| compound | space group | system | method | remark | surface energy [J/m2] |
|---|---|---|---|---|---|
| Mg4La2NiAu | Amm2 | (110) surface, thickness t = 9.7 Å | HSE | doubtful: it includes the strain energy of another functional's geometry | 1.14 |